First-principles data

clean Ru(0001) vs. SiOCH modelled as methylated a-SiO2 with 2.8 Si-CH3/nm² and 1.4 OH/nm², initial uptake of bis(ethylcyclopentadienyl)ruthenium after the inhibitor butanal (100 Pa; a layer with a one-molecule gap in each cell wherever it stays), at 10 Pa precursor
functional: transition-state theory on optB88-vdW//r2SCAN+rVV10 (no better than guessing on published processes)
remark: r2SCAN+rVV10 missed its lab check on sticking probabilities; first steps on ideal surfaces, not a film's selectivity; one patch of a glass that a learned potential made; the slab may have a lower form; this approach missed its lab check on selectivity; uptake on Ru(0001) may be too high; uptake on SiOCH may be too high
log10 of the uptake rate ratio of Ru(0001) to SiOCH at 250 °C: 14.7
log10 of the uptake rate ratio of Ru(0001) to SiOCH at 350 °C: 12.0